* 2H-PbI<sub>2</sub> (space group #164), (0001) in-plane biaxial strain of -2.25%: PBE0 theoretical energy gap 3.53 eV; vs expt.: unstrained PbI2 (P-3m1): band gap = 2.55 eV
* SbAsN<sub>2</sub>, two-dimensional (2D) nanosheet: HSE06@PBE theoretical energy gap 2.72 eV
* nitratine (NaNO3) (space group R-3c), -0.75% biaxial strain in the (0001) plane: HSE06@PBE theoretical energy gap 5.18 eV
* ferroelectric orthorhombic ZrO<sub>2</sub>: HSE06@PBE theoretical energy gap 5.89 eV; vs expt.: ZrO2 (phase not stated): band gap = 5.6 eV
* NiCoTiSi<sub>6</sub> (space group #156), at a pressure of 2.5 GPa: DFT-LDA theoretical energy gap 0.00 eV
* Al<sub>2</sub>AgCuSe<sub>4</sub> (space group #82), (001) in-plane biaxial strain of +1%: PBE0 theoretical energy gap 2.83 eV
* ordered Sn<sub>0.5</sub>Ge<sub>0.5</sub>S (space group #31), +4.5% [001]/[010] shear strain: HSE06@PBE theoretical energy gap 1.13 eV
* HfSe<sub>2</sub>, two-dimensional (2D) nanosheet: GGA-PBEsol theoretical energy gap 0.43 eV